Computed values

anti-ThCr2Si2-type BiLa2O2 / vdW-DF3-opt1 / D(E) averaged from about 0.2 eV below to about 0.2 eV above E_F: 0.160 states/eV per atom
CrGeAl2 (I4/mmm, #139) / PBEsol+SOC / magnetic moment: 0.00 Bohr magnetons per atom